DFT results

formula & symmetry & case & method & remark & result \\
\hline
hafnium(IV) telluride & P$\bar{3}$m1 & atomically thin sheet, number of layers: 5 & r²SCAN & - & work function Φ 4.83 eV \\
InGaS$_{2}$ & P6$_{3}$mc & atomically thin sheet, number of layers: 3 & RPBE+D3 & doubtful & EA 5.11 eV \\